According to r²SCAN+U+rVV10, TlV₂Cl₆ in C2/m, #12 has a ⟨q_Bader⟩(Tl) of 0.80 e, a ⟨q_Bader⟩(V) of 1.63 e and a ⟨q_Bader⟩(Cl) of -0.68 e.

According to DFT-r2SCAN, La₅Ni₂Si in I4/mcm, #140 has a cell volume per atom of 26.4 Å3/atom.

According to DFT-r2SCAN, Ag3Al in I4/mmm has an interband ε2 at 0.5 eV of 7.2, an interband ε2 at 0.75 eV of 15, an interband ε2 at 1 eV of 9.5, an interband ε2 at 1.25 eV of 6.2, an interband ε2 at 1.5 eV of 6.8 and an interband ε2 at 2 eV of 7.3.

According to DFT-r2SCAN, Li₂AlRhO₄ in C2/m, #12 has a formation enthalpy of -2.19 eV atom⁻¹.

At the DFT-r2SCAN level, KGeVS₃ in P2₁/m, #11 shows a total magnetic moment per atom of 0.33 μB/atom.

At the DFT-r2SCAN level, TiMo₄Al in C2/m, #12 shows a ρ × λ (worst axis) of 15.0 ×10⁻¹⁶ Ω m².

According to r²SCAN+U, InVO2 in C2/m has a bulk modulus B of 139 GPa.

At the r²SCAN+U level, BaFe₂Nb₂(PO₄)₆ in P2₁/c, #14 shows a ΔE to next VB (same spin) of 0.01 eV.

At the DFT-r2SCAN level, EuOsSi in P4/nmm, #129 shows a magnetization of 1.31 T and a P(EF) of 55 %.

According to DFT-r2SCAN, VNi in Pmma, #51 has a CIELAB lightness L* of 82, a colour parameter a* of -1, a yellowness (b*) of 1 and a CIELAB chroma C* of 1.

According to DFT-r2SCAN, Sr₂CoZnN in P4/mmm, #123 has a cell volume per atom of 21.2 Å3/atom.

According to r²SCAN shifted to the HSE06 gap, SrWON₂ in Pmc2₁, #26 has a long-wavelength limit of the optical refractive index n∞ of 2.90, an electronic contribution to the dielectric constant of 8.40, an index of refraction n for 589 nm light of 3.40, a birefringence Δn at long wavelengths of 0.707, a birefringence value (Δn) at λ = 589 nm of 1.345 and a photon energy at which the direct absorption coefficient reaches 1 μm⁻¹ of 2.18 eV.

According to DFT-r2SCAN, Ca₅Pd₆In in Immm, #71 has a Bader volume averaged over Ca sites of 13.3 Å³, a Bader volume averaged over Pd sites of 27.2 Å³ and a Bader volume averaged over In sites of 19.0 Å³.

According to DFT-r2SCAN, Hf₈Pd₃In in P4/mmm, #123 has a CIELAB lightness L* of 79, a colour parameter a* of 2, a yellowness (b*) of 2 and a CIELAB chroma C* of 2.

According to DFT-r2SCAN, LiZr₃In₄ in P4/mmm, #123 has a formation enthalpy of -0.41 eV atom⁻¹.

At the r²SCAN shifted to the HSE06 gap + spin-orbit coupling level, Fr₂TlGaF₆ in Fm3̄m, #225 shows a long-wavelength limit of the optical refractive index n∞ of 1.67, an electronic contribution to the dielectric constant of 2.79, an index of refraction n for 589 nm light of 1.69, a Vd of 44, a photon energy at which the direct absorption coefficient reaches 1 μm⁻¹ of 6.10 eV and a calculated absorption onset energy minus bandgap of 0.36 eV.

According to r²SCAN+rVV10, U₃Tl₂Po₆ in C2/m, #12 has a DOS at the Fermi level of 0.49 per eV per atom.

At the DFT-r2SCAN level, RbBF₄ in Cmcm, #63 shows a conduction-band effective mass of 0.64 mₑ.

According to r²SCAN+U, Mg₆MnVO₈ in P4/mmm, #123 has a Bader volume averaged over Mg sites of 4.5 Å³, a Bader volume averaged over Mn sites of 8.9 Å³, a Bader volume averaged over V sites of 9.3 Å³ and a Bader volume averaged over O sites of 13.6 Å³.

At the DFT-r2SCAN level, La₂TaMoN₅ in P2₁, #4 shows a closest Mo–N contact distance of 1.85 Å, a closest Ta–N contact distance of 1.95 Å and a closest La–N contact distance of 2.39 Å.

According to DFT-r2SCAN, CaCuP in P6₃/mmc, #194 has a bulk modulus B of 81 GPa.

According to r²SCAN+rVV10, PbZrO₃ in R3̄, #148 has a conduction-band effective mass of 1.10 mₑ.

According to DFT-r2SCAN, Ta₇B₄C₄ in Immm, #71 has a bulk modulus B of 321 GPa.

At the DFT-r2SCAN level, Zr₄AuGaC₂ in P6̄m2, #187 shows an interband ε2 at 0.5 eV of 45, an interband ε2 at 0.75 eV of 44, an interband ε2 at 1 eV of 35, an interband ε2 at 1.25 eV of 21, an interband ε2 at 1.5 eV of 18 and an interband ε2 at 2 eV of 14.

At the DFT-r2SCAN level, Hf₃IrAl₃Si₂ in P6̄2m, #189 shows an Al quadrupolar coupling constant CQ (absolute value) of 7.40 MHz, a highest pure quadrupole resonance frequency of aluminum of 2.06 MHz, a Vzz at the Si nucleus of -2.07 ×10²¹ V/m² and an electric field gradient asymmetry η at the silicon nucleus of 0.00.

According to DFT-r2SCAN, LaScIn₂ in P4/mmm, #123 has an unscreened Drude plasma energy of 3.53 eV, a minimum Drude plasma frequency over polarization directions of 2.91 eV, a position of the lowest plasmon resonance of 11.97 eV, a localised surface plasmon Q factor (−ε1/ε2) for 633 nm light of 0.07, a solar absorptivity of the opaque material of 41 % and a T_vis of a 10 nm film of 21 %.

According to r²SCAN+rVV10, K₃Tl₄InI₈ in R3̄m, #166 has an In quadrupolar coupling constant CQ (absolute value) of 1.25 MHz and a highest pure quadrupole resonance frequency of indium of 0.208 MHz.

At the DFT-r2SCAN level, La₂YIn in P4/mmm, #123 shows a calculated electronic band gap of 0.00 eV.

According to DFT-r2SCAN, Li₈InO₆ in R3̄, #148 has a 5s orbital population per In atom (occupied states) of 0.6, an EF-referenced center of mass of the occupied In 5s partial DOS of -4.64 eV, a 5p orbital population per In atom (occupied states) of 0.8, an EF-referenced center of mass of the occupied In 5p partial DOS of -2.62 eV, a 2p orbital population per O atom (occupied states) of 5.3 and an EF-referenced center of mass of the occupied O 2p partial DOS of -1.30 eV.

According to DFT-r2SCAN, MgZrAuZn in F4̄3m, #216 has a Bader volume averaged over Mg sites of 5.8 Å³, a Bader volume averaged over Zr sites of 15.2 Å³, a Bader volume averaged over Au sites of 30.3 Å³ and a Bader volume averaged over Zn sites of 21.1 Å³.

At the DFT-r2SCAN level, Ni₄GeB in C2/c, #15 shows a hyperbolic bandwidth of 0.00 eV and a mean imaginary part of the interband dielectric function from 800 to 2500 nm of 39.

According to DFT-r2SCAN, LaMgGa₃ in I4̄m2, #119 has an interband ε2 at 0.5 eV of 53, an interband ε2 at 0.75 eV of 27, an interband ε2 at 1 eV of 38, an interband ε2 at 1.25 eV of 31, an interband ε2 at 1.5 eV of 27 and an interband ε2 at 2 eV of 25.